DFT results

Task: estimate the DFT-r2SCAN result for the complex formed by hafnium-site strontium and hafnium-site tantalum in monoclinic HfO2 (P21/c, monoclinic) (lowest-energy structure taken separately for each charge) (remark: not checked against measurements).
Answer: relaxation volume in charge state -1 with the Fermi level at the valence band maximum 10.2 Å^3, trace of the relaxation volume tensor for q = -1, EF at the CBM 9.3 Å^3, dE_f/dε_∥ ((001) biaxial strain, tension positive, charge state -1, EF = E_VBM) -220 meV/% and formation energy change per unit tensile strain under [100] uniaxial stress, q = -1, EF at the valence band maximum -104 meV/%

Q: What does DFT-HSE06 give for the complex formed by carbon-site boron and silicon-site gallium in 4H-SiC (lowest-energy structure taken separately for each charge) (remark: not checked against measurements)?
A: The relaxation volume in charge state -1 with the Fermi level at the valence band maximum is 9.1 Å^3, the trace of the relaxation volume tensor for q = -1, EF at the CBM is 8.7 Å^3, the dE_f/dε_∥ ((001) biaxial strain, tension positive, charge state -1, EF = E_VBM) is -176 meV/%, the minimum ∂E_form/∂ε over orientations, uniaxial tension along [100] with lateral relaxation, charge state -1, Fermi level at Ev is -114 meV/% and the maximum strain derivative of the defect formation energy over orientations, uniaxial tension along [100], charge state -1, Fermi level at the VBM is -47 meV/%.

Q: What does DFT-r2SCAN give for the complex formed by indium-site beryllium and indium-site magnesium in zinc blende InP (lowest-energy structure taken separately for each charge)?
A: The relaxation volume of the defect with charge 0 is -11.7 Å^3, the minimum dE_f/dε over defect orientations for biaxial tensile strain in the (001) plane, charge state 0 is 11 meV/%, the (dE_f/dε_∥)_max over orientations, (001) biaxial strain, tension positive, q = 0 is 113 meV/%, the dE_f/dε for uniaxial stress ∥ [110] (ε > 0 in tension, q = 0, min. over orientations) is 1 meV/% and the strain sensitivity of the defect formation energy under [110] uniaxial tensile stress, signed maximum over orientations (q = 0) is 78 meV/%.

Task: estimate the DD-r²SCAN result for La on Hf's site next to Ti on Hf's site in HfSiO4 (I41/amd) (in its lowest form at each charge) (remark: not checked against measurements).
Answer: relaxation volume of the defect with charge 0 11.6 Å^3

Q: What does DFT-r2SCAN give for Ga on Si's site next to interstitial K in α-quartz SiO2 (P3221) (in its lowest form at each charge) (remark: depends on the cell's size; not checked against measurements)?
A: The relaxation volume of the defect with charge 0 is 45.6 Å^3, the slope of the defect formation energy versus biaxial strain in the (001) plane (tensile positive) for charge state 0 is -220 meV/%, the dE_f/dε for uniaxial stress ∥ [100] (ε > 0 in tension, q = 0, min. over orientations) is -133 meV/% and the strain sensitivity of the defect formation energy under [100] uniaxial tensile stress, signed maximum over orientations (q = 0) is -66 meV/%.

Q: What does DD-r²SCAN give for the complex formed by oxygen-site carbon and aluminum-site hafnium in corundum (Al2O3) (lowest-energy structure taken separately for each charge) (remark: not checked against measurements)?
A: The relaxation volume in charge state +1 with the Fermi level at the valence band maximum is 14.8 Å^3, the trace of the relaxation volume tensor for q = +1, EF at the CBM is 22.9 Å^3, the dE_f/dε_∥ ((001) biaxial strain, tension positive, charge state +1, EF = E_VBM) is -400 meV/%, the minimum ∂E_form/∂ε over orientations, uniaxial tension along [100] with lateral relaxation, charge state +1, Fermi level at Ev is -157 meV/% and the maximum strain derivative of the defect formation energy over orientations, uniaxial tension along [100], charge state +1, Fermi level at the VBM is -126 meV/%.

Q: What does DFT-r2SCAN give for the complex formed by aluminum-site boron and aluminum-site yttrium in 2H-AlN (lowest-energy structure taken separately for each charge) (remark: not checked against measurements)?
A: The relaxation volume in charge state +1 with the Fermi level at the valence band maximum is 8.4 Å^3, the trace of the relaxation volume tensor for q = +1, EF at the CBM is 15.1 Å^3, the dE_f/dε_∥ ((001) biaxial strain, tension positive, charge state +1, EF = E_VBM) is -140 meV/%, the minimum ∂E_form/∂ε over orientations, uniaxial tension along [100] with lateral relaxation, charge state +1, Fermi level at Ev is -92 meV/% and the maximum strain derivative of the defect formation energy over orientations, uniaxial tension along [100], charge state +1, Fermi level at the VBM is 34 meV/%.

Q: What does DFT-HSE06 give for the complex formed by a bismuth substitutional and a lattice vacancy in C (Fd-3m, cubic) (ground-state configuration along the migration path) (remark: depends on the cell's size; the same calculation in r2SCAN missed its lab check)?
A: The relaxation volume in charge state -1 with the Fermi level at the valence band maximum is 13.7 Å^3 and the trace of the relaxation volume tensor for q = -1, EF at the CBM is 12.8 Å^3.

Q: What does DFT-r2SCAN give for C on O's site next to Fe on Ga's site in β-Ga2O3 (C2/m) (in its lowest form at each charge) (remark: not checked against measurements)?
A: The relaxation volume in charge state +1 with the Fermi level at the valence band maximum is 4.8 Å^3 and the trace of the relaxation volume tensor for q = +1, EF at the CBM is 12.0 Å^3.

Task: estimate the HSEsol result for B on Mg's site next to Li on Mg's site in MgO (Fm-3m) (in its lowest form at each charge) (remark: not checked against measurements).
Answer: relaxation volume in charge state -1 with the Fermi level at the valence band maximum 1.0 Å^3 and trace of the relaxation volume tensor for q = -1, EF at the CBM -9.2 Å^3

Q: What does DFT-r2SCAN give for the complex formed by oxygen-site fluorine and yttrium-site germanium in bixbyite Y2O3 (lowest-energy structure taken separately for each charge) (remark: not checked against measurements)?
A: The relaxation volume in charge state +2 with the Fermi level at the valence band maximum is -9.0 Å^3, the trace of the relaxation volume tensor for q = +2, EF at the CBM is -0.3 Å^3, the min. slope of formation energy vs. (001) biaxial tensile strain across orientational variants of the defect, q = +2, EF = VBM is 59 meV/%, the upper bound over defect orientations of the formation energy change per unit tensile biaxial strain in the (001) plane, charge +2, Fermi level at VBM is 95 meV/%, the minimum ∂E_form/∂ε over orientations, uniaxial tension along [110] with lateral relaxation, charge state +2, Fermi level at Ev is 4 meV/% and the maximum strain derivative of the defect formation energy over orientations, uniaxial tension along [110], charge state +2, Fermi level at the VBM is 47 meV/%.